DFT results

With optB88-vdW on rev-vdW-DF2 geometries, we obtain for an ordered monolayer of the carboxylic acid C12H24O3 (R-COOH → RCOO* + ½ H2, R = 11-hydroxyundecyl) on bare Ni(111) surface (4.81 molecules per nm², 1 per cell) (remark: not checked against measurements) an average reaction energy per adsorbate (uncoated surface and gas as reference, negative = favourable) of -2.32 eV.